At the DFT (r2SCAN) level, a (11-20)-oriented surface of In3Ga2As3Sb2 (R3m) (d_slab = 4.3 Å) shows a mean distance to the nearest neighbour of 2.545 Å, a distance between the film's outermost nuclei of 3.250 Å and a shortest distance between two atoms of 2.397 Å. According to DFT-PBEsol, a (11-20)-oriented surface of niggliite (PtSn) (d_slab = 4.1 Å) has a mean distance to the nearest neighbour of 2.685 Å, a distance between the film's outermost nuclei of 2.948 Å and a shortest distance between two atoms of 2.685 Å. At the DFT-PBEsol level, a (010)-oriented surface of CoNi2Al3 (P21/m) (d_slab = 4.0 Å) shows a mean distance to the nearest neighbour of 2.450 Å, a distance between the film's outermost nuclei of 2.265 Å and a shortest distance between two atoms of 2.433 Å. According to DFT-PBEsol, the (010) surface of Pt2GeSi (P21/m) (3.6 Å film) has a mean distance to the nearest neighbour of 2.436 Å, a distance between the film's outermost nuclei of 2.985 Å and a shortest distance between two atoms of 2.402 Å.